First-principles data

When an O atom (neighbours Ga at 1.83 Å (which has 4 O), Zn at 1.96 Å (4 O), In at 2.18 Å (3 O); 3.1 Å from the defect) at an O vacancy holding one H (charge 0; as H on metal; the missing O was bonded to 2 In and 1 Zn; nearest metals In at 2.1 Å, Zn at 2.5 Å, In at 2.5 Å, Zn at 2.6 Å and Zn at 3.7 Å) in low-density amorphous structure of InGaZnO4 at 4.75 grams per cubic centimetre is calculated with r2SCAN meta-GGA (remark: not checked against measurements; a learned potential made the glass; this form is never the stable one in HSE06), the A_iso(¹⁷O) is -77.0 MHz, the ¹⁷O hyperfine coupling Axx (smallest-magnitude principal value) is -65.0 MHz, the intermediate-magnitude ¹⁷O A-tensor principal component is -65.0 MHz and the oxygen-17 principal hyperfine parameter A of largest magnitude is -101 MHz.

When an O atom (neighbours Ga at 1.87 Å (which has 3 O), Zn at 1.87 Å (4 O), Zn at 1.96 Å (4 O); 3.17 Å from the defect) at an O vacancy holding one H (charge 0; as H on metal; the missing O was bonded to 3 Ga; nearest metals Ga at 1.7 Å, Ga at 2.0 Å, Ga at 2.0 Å, Zn at 3.5 Å and Ga at 3.5 Å) in a-Ga-Zn-O (cation ratio Ga:Zn = 2:1) is calculated with r2SCAN meta-GGA (remark: not checked against measurements; a learned potential made the glass; this form is never the stable one in HSE06), the A_iso(¹⁷O) is -70.2 MHz, the ¹⁷O hyperfine coupling Axx (smallest-magnitude principal value) is -56.5 MHz, the intermediate-magnitude ¹⁷O A-tensor principal component is -56.6 MHz and the oxygen-17 principal hyperfine parameter A of largest magnitude is -97.5 MHz.